DFT results

Formula, System, Theory, Remark, Result
α-cristobalite SiO2(101) slab terminated by 4.9 single Si–OH groups per nm² of surface, "etch step (*O)3Si(CF3) + HF(g) + H2O(g) → (*O)2SiF(CF3) + *OH + H2O(g) (HF breaking the Si-O back bond, with H2O as the proton's relay), simulation box with 1.63 nm² in-plane area", RPBE//r2SCAN+rVV10, r2SCAN+rVV10 missed its lab check on barriers; a lower path may exist; the saddle may be that of another motion, intrinsic activation barrier (referenced to the adsorbed reactants) 1.98 eV; ΔE‡ measured from the separated reactants 1.18 eV
H-terminated Si(001)-(2×1) under +1.5% in-plane strain, "reaction H* + H* → H2(g) (recombinative desorption) at neighbouring atoms of two dimers in one row (Si-H and Si-H), slab model with a 2.44 nm² lateral cell", ωB97M-V//r2SCAN+rVV10, r2SCAN+rVV10 missed its lab check on barriers, "barrier height 2.86 eV; reverse barrier from the adsorbed products 0.23 eV; ΔE‡_overall, largest rise from any state to a subsequent one, desorption step included 2.86 eV"